First-principles data

YRh₃B [R-3m, rhombohedral], Zr_Y, 1 in 7
functional: GGA-PBEsol
remark: doubtful
N(E) within ~0.4 eV of EF: 0.498 states/eV per atom